First-principles data

Ag2HgSnSSe3 in No. 8 was studied in PET-OMAD-S (machine-learned potential), where its arithmetic mean of the Voigt and Reuss shear moduli equals 13.23 GPa, its E_VRH equals 36.59 GPa, its VRH Poisson's ratio equals 0.382, its polycrystalline longitudinal elastic wave velocity vl equals 3.316 km s⁻¹, its polycrystalline transverse sound velocity equals 1.447 km s⁻¹ and its θD from elastic constants equals 163.4 K. SiGeO4 in No. 82 ([100], [001] shear strain component = +3.6%) was studied in HSE06+BSE, where its binding energy of the lowest zero-momentum exciton equals 1.472 eV and its n_BSE(589 nm) equals 1.643. Ba2CaAu in No. 59 was studied in DFT-r2SCAN, where its formation energy equals -0.38 eV/atom. Within rev-vdW-DF2, InPS2Se2 in P1 is found to have an atomic volume of 26.3 Å3/atom. UCo6Ge6 in No. 191 (+2.4% axial strain in the [11-20] direction) was studied in MACE-MPA-0 (machine-learned potential), where its atomic volume equals 13.8 Å3/atom. SrCaCu2F8 in No. 97 was studied in SevenNet-0 (machine-learned potential), where its arithmetic mean of the Voigt and Reuss shear moduli equals 27.55 GPa, its E_VRH equals 72.93 GPa, its C11 equals 98.17 GPa, its C12 equals 52.82 GPa, its C13 equals 49.27 GPa and its C33 equals 124.4 GPa. Fe4CoGa2 in No. 166 was studied in DFT-r2SCAN, where its mean density of states in a window of roughly ±0.2 eV centred on EF equals 0.617 states/eV per atom, its spin polarization near EF equals -38.77 % and its largest atomic spin magnetic moment equals 2.572 Bohr magnetons. Within DFT-PBEsol, Ti2Mn3Al in Cmmm is found to have a calculated bandgap energy of 0.00 eV. Within evGW0@r2SCAN, Rb3K2AuSb2 in No. 166 is found to have a calculated bandgap energy of 1.96 eV. TaMoIr2Co4 in No. 38 was studied in SevenNet-0 (machine-learned potential), where its formation energy equals -0.25 eV/atom. Within DFT-r2SCAN, Cd3PtAu2 in No. 123 is found to have a mean density of states in a window of roughly ±0.2 eV centred on EF of 0.301 states/eV per atom, a C11 of 108.2 GPa, a C12 of 128.2 GPa, a C13 of 120.0 GPa, a C33 of 132.7 GPa and a C44 of 39.65 GPa. TiNb4C4 in I4/m (-1% uniaxial strain along [110]) was studied in HLE17, where its mean density of states in a window of roughly ±0.2 eV centred on EF equals 0.452 states/eV per atom. Within DFT-r2SCAN, BaMn2Al2 in I4/mmm (on the lattice of BaMn2Sn2) is found to have a mean density of states in a window of roughly ±0.2 eV centred on EF of 0.903 states/eV per atom and a largest atomic spin magnetic moment of 4.429 Bohr magnetons. Within DFT-PBEsol, L12 FePd3 (moments aligned ferromagnetically) is found to have a net magnetization of 1.07 μB/atom. As measured, FePd3 (Cu3Au type (L1_2), Pm-3m) has a saturation moment per atom of 0.975 μB. RhMoO5 in No. 38 (at 2 GPa) was studied in TM, where its mean density of states in a window of roughly ±0.2 eV centred on EF equals 0.320 states/eV per atom. Zn2SnSiO6 in No. 146 was studied in DFT (LDA), where its calculated minimum direct band gap equals 2.122 eV. Within DFT-r2SCAN, SrNiPdGeSi in No. 28 is found to have a mean density of states in a window of roughly ±0.4 eV centred on EF of 0.498 states/eV per atom. Within SevenNet-l3i5 (machine-learned potential), Ag2AlBO4 in No. 82 is found to have an arithmetic mean of the Voigt and Reuss shear moduli of 40.84 GPa, an E_VRH of 112.1 GPa, a C11 of 215.6 GPa, a C12 of 105.7 GPa, a C13 of 127.2 GPa and a C33 of 174.6 GPa. Within HSE06+D3(BJ), Hf3STe5 in No. 156 (remark: doubtful: it includes the strain energy of another functional's geometry) is found to have a formation energy of -1.10 eV/atom. Within HSE06+D3(BJ), WTiMoS6 in P3m1 is found to have an atomic volume of 17.0 Å3/atom. Within DFT-r2SCAN, MnFe2PdPt2 in P4mm (remark: not the ground state) is found to have an incompressibility of 189 GPa. CuSbTe in No. 31 was studied in MACE-MPA-0 (machine-learned potential), where its min. optical phonon freq. at Γ (imag. as negative) equals 45.67 cm-1. TaCo2B in No. 14 was studied in DFT-PBEsol, where its mean density of states in a window of roughly ±0.4 eV centred on EF equals 0.829 states/eV per atom, its arithmetic mean of the Voigt and Reuss shear moduli equals 138.1 GPa, its E_VRH equals 359.1 GPa, its VRH Poisson's ratio equals 0.300, its polycrystalline longitudinal elastic wave velocity vl equals 6.266 km s⁻¹ and its polycrystalline transverse sound velocity equals 3.347 km s⁻¹. Within DFT-r2SCAN, half-Heusler UPtSn (remark: doubtful) is found to have an incompressibility of 119 GPa.